| formula | symmetry | theory | remark | incompressibility [GPa] |
|---|---|---|---|---|
| K₅H₄F | Immm | DFT (PBEsol) | - | 17 |
| Ta₂CoRu₅ | I4/mmm | DFT (PBEsol) | - | 298 |
| KTl₂InBr₄ | P2/m | PET-MAD-S 1.6 (machine-learned potential) | - | 18 |
| BaSr₃Cl₄F₄ | I4mm | SevenNet-0 (machine-learned potential) | - | 46 |
| Pt₃GeSi₂ | C222 | hybrid DFT (HSE06) | doubtful | 168 |
| Ga4P3N | Cm | DFT (PBEsol) | - | 95 |
| Ta₂CrCu | Fm3̄m | GAM | - | 199 |
| YInTe2 | Amm2 | DFT (r2SCAN) | - | 50 |
| Cu₂InGaSe₃S | P1 | SevenNet-0 (machine-learned potential) | - | 55 |
| Nb6C2O3N | Cm | DFT (PBEsol) | - | 269 |
| La4Ru4SiGe3 | I4mm | DFT (PBEsol) | - | 79 |
| Ga2TeSe | R3m | SevenNet-l3i5+D3(BJ) (machine-learned potential) | - | 28 |
| Sr2PdCuN | P4/mmm | hybrid DFT (HSE06) | - | 64 |
| TiCuZnAl | Pmmm | hybrid DFT (HSE06) | doubtful: it relaxed to a cell whose proportions differ from the given one's by over 8% | 115 |
| NbMo₃Al₄ | Pm | DFT (PBEsol) | - | 172 |
| ZrTiNbN₃ | P3m1 | hybrid DFT (HSE06) | - | 303 |
| CoPdNi₂In | P3m1 | DFT (PBEsol) | - | 152 |
| Ti₃S₂Se₄ | P3̄m1 | rev-vdW-DF2 | - | 40 |
| ordered ZrS₁.₅Se₀.₅ | C2/m | rVV10 | - | 36 |
| SrZnO₂ | R3̄m | DFT (PBEsol) | - | 65 |
| Rh₆CuNiAl₄ | I4/mmm | DFT (PBEsol) | - | 217 |
| TmLa2O4I | P4/mmm | SevenNet-l3i5 (machine-learned potential) | - | 67 |
| ScAgAl | P6̄m2 | DFT (PBEsol) | - | 92 |
| Ca₂CoPt₃ | C2/m | DFT (r2SCAN) | - | 127 |